DFT results

crystal  space group  case  method  result  experiment
Ga2AlAs3  P3m1, #156  on the lattice of In2AlAs3  DFT-PBEsol  nearest-neighbor distance averaged over all atoms 2.574 Å; mean bond length between the Ga site and its 4 nearest neighbours 2.576 Å  -
SnSi5  Imm2  -  PET-OMAD-S (machine-learned potential)  lowest Γ-point phonon frequency excluding acoustic modes (imaginary reported as negative) 80.90 cm^-1  -
TaNbW2As8  Cm, #8  -1% biaxial strain in the (100) plane  DFT (r2SCAN)  DOS within ~0.4 eV of EF 0.308 states/eV per atom; E_strained − E_unstrained 3.141 meV per atom; mean in-plane stress σ∥ (positive = tensile) -2.950 GPa  -
Pb2TiSnO6  Pmm2, #25  +0.75% biaxial strain in the (100) plane  DFT-PBE  longest Sn–neighbour distance in the first coordination sphere 2.280 Å; εzz (z normal to the (100) plane) -0.572 %  -
ordered In0.5Al0.5Sb  Cm, #8  -  PET-MAD-S 1.6 (machine-learned potential)  V/N 25.7 Å³/atom  -
2H-Si0.5Ge0.5  -  -  DFT-PBE  ΔE (vs. I-4m2 phase) -270.6 meV per atom  -
SrPbTi2O6  P4mm, #99  -  DFT-PBEsol  lowest Γ-point phonon frequency excluding acoustic modes (imaginary reported as negative) 18.74 cm^-1; direction-averaged optical dielectric constant 6.814; long-wavelength index of refraction (isotropic average) 2.610; signed birefringence (nε − nω) -0.120  Pb0.5Sr0.5TiO3 (alloy): refractive index = 2.27 (film, at 532 nm)
MgNiSiO4  Pnma, #62  -  PBE+U  heat of formation -2.67 eV per atom  -